Computed values

Formula, Symmetry, Case, Method, Remark, Result
"(benzene)(1,3-cyclohexadiene)ruthenium adsorbed on bare RuAl(110)", -, molecularly adsorbed at 1.00 per nm², r2SCAN+rVV10, "partly dissociated, with a bond stretched by over 18%; at best metastable, as a reacted form is lower in r2SCAN+rVV10", shortest bond from adsorbed Ru to substrate Ru 2.35 Å; largest change in Ru-C bond length on adsorption 1.938 Å; largest-magnitude change in C-C bond length on adsorption (signed) 0.110 Å
amorphous ternary oxide containing indium and zinc in a mole ratio of 1 to 5, -, "Zn atom (bonded to 4 O; 3.38 Å from the defect) at an O vacancy (charge 0; the missing O was bonded to 1 In and 3 Zn; nearest metals Zn at 1.3 Å, Zn at 1.5 Å, Zn at 2.1 Å, In at 2.6 Å and In at 3.4 Å)", r2SCAN meta-GGA, not checked against measurements; a learned potential made the glass; includes a lasting rearrangement of the glass; with the core hole its sign may differ, "Zn 1s binding energy shift without final-state effects, relative to the Zn average in the defect-free film -0.22 eV; initial-state chemical shift of the Zn 1s XPS binding energy from the same atom's defect-free value -0.06 eV"
Ni2Al3, "P-3m1, #164", "nitrogen trapped by the nickel vacancy, N coordinated by 4 Al, vacancy formation energy included, N referenced to N2 gas and removed Ni to elemental Ni", r2SCAN meta-GGA, not checked against measurements, solution energy E_sol excluding zero-point energy 1.56 eV; solution energy E_sol including zero-point energy 1.57 eV
HfO2 with an interfacial layer of SiO2 on Si0.75Ge0.25(001) strained to match silicon, -, "Si atom (bonded to 1 H at 1.55 Å, 2 Si at 2.36 to 2.38 Å and 1 P at 2.37 Å; bonded to the added H and P; 1.3 Å into the Si0.75Ge0.25 from the Si0.75Ge0.25/SiO2 interface at the channel's upper face) at P on Si's site with added H (charge 0; 1.9 Å into the Si0.75Ge0.25 from the Si0.75Ge0.25/SiO2 interface at the channel's upper face) in a stack", PBEsol ΔSCF on HSE06 geometries, atoms' shifts narrowly missed their lab check; one small model of the interface; the alloy is an ordered stand-in; the frozen core made Si's shifts 12% too large in test molecules, "Si 2p binding energy shift referenced to the average in the interior of defect-free Si0.75Ge0.25 0.21 eV; Si 2p ΔBE (initial-state part, ref. mean BE inside Si0.75Ge0.25 without the defect) 0.04 eV; core-hole relaxation part of the Si 2p chemical shift with respect to the mean line inside the defect-free Si0.75Ge0.25 0.17 eV"
reaction Ir(EtCp)(chd)* → Ir(cyclo[C(CHCH3)CHCHCHCH])(chd)* + H* on Ir(111) precovered with 5.6 NH per nm², -, "1.61 nm² cell, chd: 1,3-cyclohexadiene", harmonic transition-state theory on r2SCAN+rVV10//rev-vdW-DF2, "the same calculation in rev-vdW-DF2 missed its lab check on clean surfaces' barriers; the barrier may be too high, as the path starts above the reactants' lowest state; counts from the reactant's rearranged layer; the top may be too high, as its layer is in a higher form than the reactant's; the search may have missed a lower arrangement of the layer; may be too fast, as any rise to the separated fragments isn't counted", "log10 of the reactive sticking probability at 300 °C, assuming no blocking by the layer -6.8"
the transition state in the aqueous cleavage of the Si-O bond of SiH(GeH3)2-OH (a cluster model of SiGe) by H3PO4, -, "3 further explicit waters, etchant at 1 mol/L, direct path with no adduct; at this point: Si-O forms, Si-O breaks and H transfer", ωB97M-V/SMD//B3LYP-D4, -, Si-O Wiberg bond order (bond to the leaving group) 0.46; IAO charge on the central Si atom 0.72 e; IAO atomic charge on the departing O atom -0.81 e; bond order (Wiberg) of the nascent Si–O bond 0.34
β-Ga2O3, "C2/m, #12", "O(i)–Si(Ga) center, charge +1, at a 4-fold site of Ga and a 3-fold site of O, Cs symmetry, local vibrational mode: the 5th highest of 5, mainly a stretch of Si-O", r2SCAN meta-GGA, may lie within the host's longitudinal optical band, kinetic energy distribution (KED) fraction for the more strongly contributing of 2 O atoms located 1.63 Å from the defect Si 0.28; kinetic energy distribution (KED) fraction for the more weakly contributing of 2 O atoms located 1.63 Å from the defect Si 0.27; KE(defect O)/KE(mode) 0.24; fractional contribution to the kinetic energy of the mode from one oxygen atom located 1.64 Å from the defect silicon 0.12; KE(defect Si)/KE(mode) 0.04
Rh in place of one W atom 1.5 Å below the W(100) surface, -, -, RPBE on rescaled rev-vdW-DF2 geometries, the same calculation in rev-vdW-DF2 missed its lab check on pure metals, "reaction energy ΔE for host + Rh(s) → Rh-substituted host + W(s) 0.85 eV; E_seg (vs. equivalent site 4.6 Å deep, negative when this site is preferred) 0.15 eV"